First-principles data

cubic STO [Pm-3m, no. 221], -2.4% biaxial strain in the (111) plane by DD-r²SCANH → calculated band gap 3.8 eV [measured: unstrained SrTiO3 (perovskite, Pm-3m): band gap 3.26 eV]
magnesium oxide (MgO) by G0W0+BSE → binding energy of the lowest direct exciton 0.585 eV, energy of the lowest bright exciton 7.405 eV, refractive index at 589 nm with excitons 1.688 [measured: exciton binding energy 89 meV, refractive index 1.7 (approximate)]
ZrTiV3Co [R3m, no. 160] by r²SCAN → formation energy -0.1 eV/atom
Ti3RuZn2 [P4/mmm] by GGA-PBEsol → density of states within about 0.4 eV of the Fermi level 0.616 states/eV per atom
Ru5Ni4 [I4/mmm, no. 139] by SevenNet-l3i5 (machine-learned potential) → shear modulus (Hill average) 74.12 GPa, Young's modulus (Hill average) 204.1 GPa, elastic constant C11 381.2 GPa, elastic constant C12 201.4 GPa, elastic constant C13 249.3 GPa, elastic constant C33 326.8 GPa
Fe4CoNi2 [Fmm2, no. 42], +1% biaxial strain in the (001) plane by GGA-PBEsol → lattice constant a 2.867 Å, lattice constant b 3.959 Å, lattice constant c 27.15 Å, density 8.615 g/cm³, mean distance to the nearest neighbour 2.402 Å, shortest distance from Co to its first shell of neighbours 2.414 Å
tungsten(VI) oxide (WO3) [P-421m, no. 113] by HSE (remark: doubtful) → hole mass (harmonic mean over directions) 1.575 m_e
copper germanium selenide (Cu2GeSe3) [Cm, no. 8] by GGA-PBEsol → density 5.658 g/cm³, mean distance to the nearest neighbour 2.365 Å, lattice constant a 6.852 Å, lattice constant b 11.78 Å, lattice constant c 6.742 Å, β of the conventional cell 109.7 ° [measured: Cu2GeSe3 (tetragonal ZnS-type): density 5.626 g/cm³ (X-ray)]
PbZn6Te7 [R3m, no. 160] by r²SCAN → electron effective mass 0.92 m_e
Mn2Co3Sn [Cmmm, no. 65] by PET-OMat-S (machine-learned potential) (remark: without LO-TO splitting) → highest zone-center phonon 291 cm-1
Co3PtN [P-4m2, no. 115] by HSE12 (remark: not the ground state) → largest spin moment on one atom 2.150 μB
HfZr2Ni4Ge4 [Immm, no. 71], +1% uniaxial strain along [100] by r²SCAN → volume 15 Å³/atom
ZrTeSe4 [C2/m, no. 12] by evGW0@r²SCAN → calculated band gap 1.0 eV
Nb3W3Ga2 [R32, no. 155], +1% biaxial strain in the (11-20) plane by GGA-PBEsol → density of states within about 0.2 eV of the Fermi level 1.021 states/eV per atom, energy relative to the unstrained cell 3.014 meV/atom, mean in-plane stress, positive in tension 3.041 GPa
Ca2ScNbO6 [Fm-3m, no. 225] by SevenNet-l3i5 (machine-learned potential) → lowest optical phonon at the zone centre (negative if imaginary) -217.8 cm⁻¹
Ta4CoW5 [P4/mmm, no. 123] by r²SCAN → formation energy 0.0 eV/atom
AgHBr2 [I4/mcm, no. 140] by SG4 → calculated band gap 1.3 eV
Pb3P2Se6 [P-3, no. 147], -2% uniaxial strain along [1-100] by SCAN0 → calculated smallest direct gap 2.682 eV
Cs4Cu2PBi [Amm2] by MACE-MPA-0 (machine-learned potential) (remark: without LO-TO splitting) → highest zone-center phonon 335 cm-1
VSi4C5 [R3m] by MACE-MPA-0 (machine-learned potential) → formation energy -0.2 eV/atom
filled beta-cristobalite-type CsTaN2 by GGA-PBEsol → bulk modulus 109 GPa
cesium lead bromide (CsPbBr3) [R-3c, no. 167] by r²SCAN-L → calculated smallest direct gap 2.266 eV
La3Cu3Sb4 [I-43d, no. 220], at 6 GPa by HSE → calculated smallest direct gap 0.655 eV, median energy of the optical transitions 2.569 eV
VSeS [R-3m] by rev-vdW-DF2 → volume 19 Å³/atom